Formula & Symmetry & Case & experiment & Method & Remark & Result \\
\hline
Nb11Hf & C2/m, no. 12 & neutral V_Nb (site 5 of 5), Nb-rich environment, 36 atoms per supercell & - & hybrid DFT (HSE06) & doubtful: it includes the strain energy of another functional's geometry & E_form 2.92 eV \\
Mn3N2 & R-3c, no. 167 & (0001) slab, 6.8 Å thick film & - & DFT (PBEsol) & - & N(E) within ~0.2 eV of E_F 0.618 states/eV per atom; spin polarisation in the vicinity of the Fermi level 3.62 % \\
ZnIr5Nb4 & P4/mmm, no. 123 & - & - & MACE-MPA-0 (machine-learned potential) & - & compression modulus 239 GPa \\
Ru3V & Pm-3m, no. 221 & (111) slab, 13.0 Å thick film & - & hybrid DFT (HSE06) & - & E_vac − E_F 4.72 eV \\
ordered In0.75Al0.25N & Pmm2, no. 25 & neutral V_N (next to 4 In), 32-atom cell, chemical potentials of the pure elements & - & DFT (PBEsol) & - & E_form 1.43 eV \\
FeVTa2 & P4/mmm, no. 123 & - & - & MGGAC & doubtful & calculated E_g 0.00 eV \\
Ag5La4Ca & P4/mmm, no. 123 & (110) slab, 7.8 Å thick film & - & BLYP & - & E_vac − E_F 1.97 eV \\
Rh2SrSiGe & P4/nmm, no. 129 & (110) slab, 8.5 Å thick film & - & hybrid DFT (HSE06) & doubtful: it includes the strain energy of another functional's geometry & surface energy γ 1.11 J m⁻² \\
Ni2CoV & P4/mmm, no. 123 & - & - & BEEF-vdW & doubtful: the average over energy may be far from the value at the Fermi level itself, and can even change the other way & N(E) within ~0.4 eV of E_F 1.097 states/eV per atom \\
CsRbCd8P4Bi2 & C2/m, no. 12 & - & - & DFT (PBEsol) & - & formation enthalpy -0.13 eV per atom \\
Cu4Pt5Co & P4/mmm, no. 123 & - & - & DFT (r2SCAN) & - & wavenumber of the lowest-lying optical phonon at the Brillouin zone centre (negative if imaginary) 42.48 cm⁻¹ \\
GaAlB2As4 & Amm2 & In substituting for Al, 1 in 4 & - & EV93 & - & calculated largest E_g near the Fermi energy 0.791 eV; calculated ε(lowest unoccupied) − ε(highest occupied) 0.791 eV \\
SrZnOTe & P63mc & - & - & SevenNet-0 (machine-learned potential) & without LO-TO splitting & highest-frequency Γ mode without LO–TO splitting 492 cm⁻¹ \\
Ag2Pd5 & C2/c, no. 15 & - & - & vdW-DF3-opt1 & - & N(E) within ~0.4 eV of E_F 1.355 states/eV per atom \\
chalcopyrite CdGeAs2 & I-42d & - & band gap = 0.53 eV (0 K) & hybrid DFT (HSE06) & - & calculated largest E_g near the Fermi energy 0.437 eV; calculated ε(lowest unoccupied) − ε(highest occupied) 0.437 eV \\
Sn4NiIr & P4/mmm, no. 123 & (101) slab, 10.9 Å thick film & - & DFT (r2SCAN) & doubtful & E_vac − E_F 4.38 eV \\
ordered Cs0.5Li0.5I & P4/nmm, no. 129 & - & - & DFT (PBEsol) & - & second-order elastic constant C44 2.75 GPa \\
SnLiAs & R-3m, no. 166 & (10-11) slab, 14.4 Å thick film & - & DFT (PBEsol) & - & average distance from each atom to its closest neighbor 2.645 Å; slab thickness between the outermost nuclei 12.87 Å; shortest interatomic distance 2.571 Å \\
AgAuZr6 & I4/mmm, no. 139 & (100) slab, 11.2 Å thick film & - & EAM (force field) & - & surface energy γ 1.32 J m⁻² \\
Rh3Al & P4/mbm & neutral Rh-on-Al antisite, 32-atom cell & - & optPBE-vdW & - & N(E) within ~0.4 eV of E_F 0.913 states/eV per atom \\
Co2La4Mg3 & P2/m, no. 10 & (110) slab, 13.2 Å thick film & - & DFT (r2SCAN) & - & calculated E_g 0.00 eV \\
PrRh2Si2 & I4/mmm & (100) surface, 4.0 Å film & - & DFT (PBEsol) & - & N(E) within ~0.2 eV of E_F 2.051 states/eV per atom; spin polarisation in the vicinity of the Fermi level 76.87 %; highest spin magnetic moment among all atomic sites 2.144 μB \\
NiPdGe2 & P21/m, no. 11 & Ga_Ge (8-fold site), 25% Ga doping & - & DFT (PBEsol) & - & N(E) within ~0.4 eV of E_F 0.294 states/eV per atom \\
Ta2Nb2C3 & R-3m & (10-11) surface, 10.7 Å film & - & DFT (r2SCAN) & doubtful: the cells may differ in a second way, such as a distortion that only some of them made, so their differences needn't come from the stated change & E_vac − E_F 4.45 eV \\